DFT results

Mg2Zn4Se3Te3 in P3m1 was studied in RPBE+D3, where its hole mass (harmonic mean over directions) equals 0.297 m_e.
HfZr2O6 in C2 (-3% strain along the [001] axis, no transverse cell relaxation) was studied in DFT-PBE (remark: doubtful), where its hole mass (harmonic mean over directions) equals 1.980 m_e.
Ag2O3 in Fdd2 (uniaxial strain ∥ [001]: +1.6%) was studied in DFT-PBE, where its hole mass (harmonic mean over directions) equals 3.457 m_e, its energy relative to the unstrained cell equals 0.176 meV/atom and its uniaxial stress, positive in tension equals 0.462 GPa.
Pb3ZrTi2O9 in Cmmm was studied in DFT-r2SCAN (remark: doubtful), where its hole mass (harmonic mean over directions) equals 0.511 m_e.
Within DFT-PBEsol, InGa2N3 in Cm (uniaxial strain ∥ [010]: -2%) (remark: doubtful) is found to have a hole mass (harmonic mean over directions) of 0.227 m_e.
orthorhombic SiS2 in Ibam (external pressure of 8 GPa) was studied in revPBE+D3(BJ), where its hole mass (harmonic mean over directions) equals 0.855 m_e.
Within DFT-PBEsol, beta-Ge3N4 in P63/m (+1.5% biaxial strain in the (0001) plane, other dimensions held) (remark: doubtful) is found to have a hole mass (harmonic mean over directions) of 3.991 m_e and an energy relative to the unstrained cell of 7.062 meV/atom.
Within optB88-vdW, LuGa2AlS6 in R3 is found to have a hole mass (harmonic mean over directions) of 1.041 m_e.
Within DFT-r2SCAN, SrCaNCl in R3m (remark: doubtful) is found to have a hole mass (harmonic mean over directions) of 2.874 m_e.
Within DFT-PBEsol, NaBaCeSbO6 in F-43m (uniaxial strain ∥ [111]: -0.5%) (remark: doubtful) is found to have a hole mass (harmonic mean over directions) of 1.761 m_e.
Within DFT-r2SCAN, ordered Mg0.75Cd0.25O in Pm-3m (-0.5% (111) biaxial strain) (remark: doubtful) is found to have a hole mass (harmonic mean over directions) of 0.728 m_e.
Within DFT-PBE, SnPtS4 in Imma is found to have a hole mass (harmonic mean over directions) of 0.674 m_e.
ordered HfGe0.5Si0.5O4 in Cmm2 (under +5.4% shear between [001] and [100]) was studied in DFT-PBE, where its hole mass (harmonic mean over directions) equals 2.135 m_e.
Within DFT (LDA), ScAl5N6 in R3 (+3% biaxial strain in the (11-20) plane) is found to have a hole mass (harmonic mean over directions) of 2.071 m_e and a mean in-plane stress, positive in tension of 9.078 GPa.
Within DFT-PBE, ordered Ba0.5Sr0.5TiO3 in I4mm (uniaxial strain ∥ [100]: -2%) (remark: doubtful) is found to have a hole mass (harmonic mean over directions) of 1.173 m_e.
Within DFT-PBEsol, ordered Si0.5Ge2.5N4 in Pm (uniaxial strain ∥ [010]: -1%) (remark: doubtful) is found to have a hole mass (harmonic mean over directions) of 3.759 m_e.